Within HSE06 + SOC, CaCuScTe<sub>3</sub> [P2<sub>1</sub>/m] is found to have a undoped Seebeck coefficient (best conducting, 600 K) of -21 μV/K, a undoped Seebeck coefficient (best conducting, 900 K) of -31 μV/K, a undoped Seebeck coefficient (second, 600 K) of -218 μV/K, a undoped Seebeck coefficient (second, 900 K) of -160 μV/K, a undoped Seebeck coefficient (third, 600 K) of 435 μV/K and a undoped Seebeck coefficient (third, 900 K) of 359 μV/K.